Calculations on aniline adsorbed on a free monolayer of h-BN (intact molecule, surface coverage 0.74 nm^-2) with rev-vdW-DF2//r2SCAN+rVV10 (remark: not checked against measurements) yield an adsorption energy E_ads (negative = exothermic) of -0.52 eV.